HSE gives interstitial O in non-crystalline InGaZnO4 (at a site where it rests at charge 0 as a peroxide ion, with O bonded to Ga at 2.04 Å, Zn at 2.16 Å, In at 2.27 Å, and O bonded to Ga at 2.06 Å, Ga at 2.15 Å, In at 2.42 Å) (remark: a learned potential made the glass; not checked against measurements, and a related check on crystals missed; one site in one model) a transition level above valence band (0/-2) of 1.78 eV.
r2SCAN ΔSCF on r2SCAN+rVV10 geometries gives an N atom (in C7H12HfNS; bonded to 2 C and Hf) of the adsorbed product of the step O-Hf(C5H5)(NMe2)2* + H2S → O-Hf(C5H5)(NMe2)(SH)* + HNMe2 (earlier: HfCp(NMe2)3 binds at O-H and loses NMe2 as HNMe2) on α-cristobalite SiO2(101) with 4.9 Q³ silanols/nm² (adsorbed at a surface density of 0.61 × 10¹⁴ per cm²) (remark: not checked against measurements; the product may have lower forms) a core-level N 1s binding-energy shift (relative to N bonded to 2 C and Hf in gaseous HfCp(NMe2)3) of 0.44 eV, an initial-state part of the N 1s shift (relative to N bonded to 2 C and Hf in gaseous HfCp(NMe2)3) of 1.02 eV and a final-state (screening) part of the N 1s shift (relative to N bonded to 2 C and Hf in gaseous HfCp(NMe2)3) of -0.58 eV.